According to DFT-PBEsol, the (110) surface of Ag4Al (space group I4/m) (9.0 Å film) has a specific surface energy of 1.29 J/m2.